crystal & case & functional & Hirshfeld spin population on the dimethyl sulfide ligand \\
\hline
gaseous Pt(CO)2(SMe2)⁺ & doublet, cation of: dicarbonyl(dimethyl sulfide)platinum & ωB97X-D3(BJ) & 0.23 \\